Calculated properties

Within DFT-r2SCAN, tetragonal Zr3Te2 (I4/mmm, tetragonal) (remark: the crystal is unstable) is found to have an energy released on H2 uptake of 2.11 eV per molecule.